Computed values

Task: estimate the DFT-PBEsol result for the (11$\bar{2}$0) face of ordered PbS$_{0.5}$Se$_{0.5}$ [R$\bar{3}$m] (4.3 Å slab).
Answer: ionization energy 4.73 eV

Task: estimate the DFT-r2SCAN result for the (010) surface of SnGeO4 [Cmmm] (13.1 Å film).
Answer: ionization energy 7.78 eV